DFT results

With BLYP, we obtain for strontium titanate (R3m) (on the lattice of BaTiO3) a hole mass (harmonic mean over directions) of 1.536 m_e. Calculations on Pb₃Ti₂SnO₉ (Cm) with PBE yield an energy of formation of -2.02 eV/atom. With GFN1-xTB (tight binding), we obtain for In₃GaN₃As (Amm2) (+1.5% shear strain between [001] and [100]) an energy relative to the unstrained cell of 0.263 meV/atom and a shear stress of 0.314 GPa. Calculations on ordered Hf₀.₅Ti₀.₅O₂ (Pc) with PBE (remark: doubtful) yield a mean electron mass of 2.94 m_e. Calculations on ordered Ge₀.₇₅Si₀.₂₅ (Pmn2₁) (-0.75% uniaxial strain along [001]) with GW (G0W0@PBE) yield a calculated smallest direct gap of 0.628 eV. With PBEsol, we obtain for Li₄YTaO₆ (C2) (+2.4% uniaxial strain along [100]) a hole mass (harmonic mean over directions) of 1.614 m_e, an energy relative to the unstrained cell of 1.355 meV/atom and a uniaxial stress, positive in tension of 1.985 GPa. Calculations on ordered ScTe₀.₅Se₀.₅ (P3m1) (+0.8% biaxial strain in the (0001) plane) with PBE+D3(BJ) (remark: doubtful: the average over energy may be far from the value at the Fermi level itself, and can even change the other way) yield a density of states within about 0.4 eV of the Fermi level of 0.595 states/eV per atom. Calculations on wurtzite BeTe (P63mc) (-0.75% biaxial strain in the (0001) plane) with HSEsol yield a calculated band gap of 2.88 eV. When unstrained BeTe (F-43m) is measured, the band gap is 2.8 eV. With LDA, we obtain for Na2Cl3 (R-3c) an energy of formation of -1.39 eV/atom. Calculations on PdAuSn₈ (C222) with SevenNet-0 (machine-learned potential) yield a bulk modulus of 49 GPa. Calculations on Ga₂AlAs₃ (Imm2) (+2% biaxial strain in the (001) plane) with revPBE yield a mean electron mass of 0.06 m_e. Calculations on Pt3Zn3SiSn (Amm2) with PBE yield an energy of formation of -0.26 eV/atom. Calculations on Heusler MnCo₂Si (Fm3̄m) with PBEsol yield a density of states within about 0.2 eV of the Fermi level of 0.300 states/eV per atom, a mean Fermi velocity of 5.189 10⁵ m/s, a spin polarisation near the Fermi level of 97.04 % and a largest spin moment on one atom of 2.932 μB. When it is measured, the ordered moment is 3.57 μB (Heusler, for Mn). Calculations on wurtzite indium arsenide (P6₃mc) (-3% biaxial strain in the (0001) plane, other dimensions held) with GFN1-xTB (tight binding) yield an energy relative to the unstrained cell of 19.79 meV/atom and a mean in-plane stress, positive in tension of -4.016 GPa. With HSE06, we obtain for Cd₂Sb₂Te₅ (P3̄m1) (+0.75% uniaxial strain along [11-20]) (remark: doubtful: the step to a band edge, which was taken from another method's bands, may not hold here) a calculated band gap of 0.00 eV. With PET-OMat-S (machine-learned potential), we obtain for RuCoSi₄ (P4/mmm) (at 4 GPa) a volume of 13.7 Å³/atom.